The band of the B-O stretch of O bonded to B and Si (mixed with the B-O stretch of O bonded to B and Hf; one mode per cell) at the reacting site after the step B-O-H* + HfCl4 → B-O-HfCl3* + HCl (earlier: BCl3 binds at O-H and loses Cl as HCl, then H2O replaces the grafted group's Cl with OH, releasing HCl (twice)) on α-cristobalite SiO2(101) with 4.9 single silanols per nm² (1.6 nm² cell) was studied in DFT-PBEsol (remark: not checked against measurements; the product may have lower forms), where its infrared band strength per cell for out-of-plane polarisation equals 350 km/mol.